Computed values

orthorhombic RbYbGaTe3 (Cmcm)
functional: r2SCAN+rVV10
magnitude of the spin contribution to the ytterbium magnetic moment in the presence of SOC: 0.15 μB
spin contribution to the total magnetic moment with SOC: 0.16 μB per formula unit

monoclinic Cs2LaPaS4 (P2/m)
functional: r2SCAN+rVV10
magnitude of the spin contribution to the protactinium magnetic moment in the presence of SOC: 1.09 μB

rhombohedral PuHI2 (R3m)
functional: r2SCAN+rVV10
magnitude of the spin contribution to the plutonium magnetic moment in the presence of SOC: 4.24 μB

trigonal NaTlUCl6 (P-31c)
functional: r2SCAN+U
magnitude of the spin contribution to the uranium magnetic moment in the presence of SOC: 1.77 μB
spin contribution to the total magnetic moment with SOC: 1.90 μB per formula unit